First-principles data

| formula | space group | system | functional | remark | result |
|---|---|---|---|---|---|
| VPb2O2F5 | P-1 | conduction-band electrons | r2SCAN + spin-orbit coupling | The electrons are so heavy that they may hop rather than move in bands, which the calculation assumes | Seebeck coefficient at 300 K (doping 1e+18 per cm³) -704 μV/K; Seebeck coefficient at 300 K (doping 1e+19 per cm³) -506 μV/K; Seebeck coefficient at 300 K (doping 1e+20 per cm³) -308 μV/K; Seebeck coefficient at 300 K (doping 1e+21 per cm³) -116 μV/K |
| InBiSe2 | R3m | conduction-band electrons | HSE06 + spin-orbit coupling | - | Seebeck coefficient at 300 K (doping 1e+18 per cm³) -289 μV/K; Seebeck coefficient at 300 K (doping 1e+19 per cm³) -116 μV/K; Seebeck coefficient at 300 K (doping 1e+20 per cm³) -62 μV/K; Seebeck coefficient at 300 K (doping 1e+21 per cm³) -35 μV/K |
| GaZn2PN4 | I-4 | conduction-band electrons | r2SCAN + spin-orbit coupling | - | Seebeck coefficient at 300 K (doping 1e+18 per cm³) -339 μV/K; Seebeck coefficient at 300 K (doping 1e+19 per cm³) -156 μV/K; Seebeck coefficient at 300 K (doping 1e+20 per cm³) -43 μV/K |
| Ba5Sb4 | Cmce | electrons | r2SCAN + spin-orbit coupling | The undoped crystal's own electrons and holes change the coefficient by 10 μV/K or more up to 10¹⁹ per cm³ at 600 K and up to 10²⁰ at 900 K, and the second set's often at heavier doping and lower temperature too. Those values, of which some even have their sign reversed, hang on the gap, and on giving electrons and holes the same relaxation time. r2SCAN usually makes a gap too narrow. HSE06 gives these bands a gap of 0.69 eV | Seebeck coefficient at 300 K (doping 1e+18 per cm³) -717 μV/K; Seebeck coefficient at 300 K (doping 1e+19 per cm³) -520 μV/K; Seebeck coefficient at 300 K (doping 1e+20 per cm³) -324 μV/K; Seebeck coefficient at 300 K (doping 1e+21 per cm³) -134 μV/K |
| Bi2Ca2O2S3 | C2/m | hole-type charge carriers | HSE06 + spin-orbit coupling | - | Seebeck coefficient at 300 K (doping 1e+18 per cm³) 486 μV/K; Seebeck coefficient at 300 K (doping 1e+19 per cm³) 291 μV/K; Seebeck coefficient at 300 K (doping 1e+20 per cm³) 118 μV/K; Seebeck coefficient at 300 K (doping 1e+21 per cm³) 41 μV/K |
| Ba3(PO4)2 | R-3m | holes | r2SCAN + spin-orbit coupling | - | Seebeck coefficient at 300 K (doping 1e+18 per cm³) 683 μV/K; Seebeck coefficient at 300 K (doping 1e+19 per cm³) 486 μV/K; Seebeck coefficient at 300 K (doping 1e+20 per cm³) 294 μV/K; Seebeck coefficient at 300 K (doping 1e+21 per cm³) 136 μV/K |
| paratellurite (tellurium dioxide) | - | hole-type charge carriers | r2SCAN + spin-orbit coupling | - | Seebeck coefficient at 300 K (doping 1e+18 per cm³) 727 μV/K; Seebeck coefficient at 300 K (doping 1e+19 per cm³) 528 μV/K; Seebeck coefficient at 300 K (doping 1e+20 per cm³) 331 μV/K; Seebeck coefficient at 300 K (doping 1e+21 per cm³) 144 μV/K |
| Bi2MgCaBa | Cmc2_1 | hole-type charge carriers | HSE06 + spin-orbit coupling | - | Seebeck coefficient at 300 K (doping 1e+18 per cm³) 210 μV/K; Seebeck coefficient at 300 K (doping 1e+19 per cm³) 110 μV/K; Seebeck coefficient at 300 K (doping 1e+20 per cm³) 44 μV/K |
| chalcopyrite BeSiAs2 | - | conduction-band electrons | r2SCAN + spin-orbit coupling | - | Seebeck coefficient at 300 K (doping 1e+18 per cm³) -494 μV/K; Seebeck coefficient at 300 K (doping 1e+19 per cm³) -299 μV/K; Seebeck coefficient at 300 K (doping 1e+20 per cm³) -127 μV/K; Seebeck coefficient at 300 K (doping 1e+21 per cm³) -39 μV/K |
| rubidium lithium molybdate | Cc | hole-type charge carriers | r2SCAN + spin-orbit coupling | The holes are so heavy that they may hop rather than move in bands, which the calculation assumes | Seebeck coefficient at 300 K (doping 1e+18 per cm³) 753 μV/K; Seebeck coefficient at 300 K (doping 1e+19 per cm³) 555 μV/K; Seebeck coefficient at 300 K (doping 1e+20 per cm³) 358 μV/K; Seebeck coefficient at 300 K (doping 1e+21 per cm³) 165 μV/K |
| Ag2B2SeS3 | C2 | electrons | HSE06 + spin-orbit coupling | - | Seebeck coefficient at 300 K (doping 1e+18 per cm³) -364 μV/K; Seebeck coefficient at 300 K (doping 1e+19 per cm³) -178 μV/K; Seebeck coefficient at 300 K (doping 1e+20 per cm³) -53 μV/K |
| HfCa6S8 | Fm-3m | hole-type charge carriers | HSE06 + spin-orbit coupling | - | Seebeck coefficient at 300 K (doping 1e+18 per cm³) 563 μV/K; Seebeck coefficient at 300 K (doping 1e+19 per cm³) 366 μV/K; Seebeck coefficient at 300 K (doping 1e+20 per cm³) 182 μV/K; Seebeck coefficient at 300 K (doping 1e+21 per cm³) 70 μV/K |
| Mg4P6ON12 | I-43m | conduction-band electrons | HSE06 + spin-orbit coupling | - | Seebeck coefficient at 300 K (doping 1e+18 per cm³) -433 μV/K; Seebeck coefficient at 300 K (doping 1e+19 per cm³) -240 μV/K; Seebeck coefficient at 300 K (doping 1e+20 per cm³) -85 μV/K; Seebeck coefficient at 300 K (doping 1e+21 per cm³) -26 μV/K |
| filled skutterudite Fe4CeP12 | Im-3 | conduction-band electrons | r2SCAN + spin-orbit coupling | The undoped crystal's own electrons and holes change the coefficient by 10 μV/K or more up to 10¹⁸ per cm³ at 300 K, up to 10²⁰ at 600 K and up to 10²¹ at 900 K, and the second set's often at heavier doping and lower temperature too. Those values, of which some even have their sign reversed, hang on the gap, and on giving electrons and holes the same relaxation time. r2SCAN usually makes a gap too narrow; The electrons are so heavy that they may hop rather than move in bands, which the calculation assumes | Seebeck coefficient at 300 K (doping 1e+18 per cm³) -772 μV/K; Seebeck coefficient at 300 K (doping 1e+19 per cm³) -637 μV/K; Seebeck coefficient at 300 K (doping 1e+20 per cm³) -439 μV/K; Seebeck coefficient at 300 K (doping 1e+21 per cm³) -237 μV/K |
| pectolite (NaCa2Si3O9H) | - | hole-type charge carriers | r2SCAN + spin-orbit coupling | The holes are so heavy that they may hop rather than move in bands, which the calculation assumes | Seebeck coefficient at 300 K (doping 1e+18 per cm³) 785 μV/K; Seebeck coefficient at 300 K (doping 1e+19 per cm³) 586 μV/K; Seebeck coefficient at 300 K (doping 1e+20 per cm³) 388 μV/K; Seebeck coefficient at 300 K (doping 1e+21 per cm³) 190 μV/K |
| SiO2 | Fd-3m | holes | HSE06 + spin-orbit coupling | - | Seebeck coefficient at 300 K (doping 1e+18 per cm³) 757 μV/K; Seebeck coefficient at 300 K (doping 1e+19 per cm³) 559 μV/K; Seebeck coefficient at 300 K (doping 1e+20 per cm³) 360 μV/K; Seebeck coefficient at 300 K (doping 1e+21 per cm³) 163 μV/K |